Simulation summary

[MACE-MPA-0 (machine-learned potential)] rhombohedral Ag3In2Sn3 [R-3m]: enthalpy of formation = 0.1 eV atom⁻¹